ZnRh2Te4 (space group Fd-3m, No. 227) / HSE06 / calculated electronic band gap: 0.46 eV
Ni3O4 (space group Cmmm, No. 65) / r2SCAN+U / calculated electronic band gap: 1.21 eV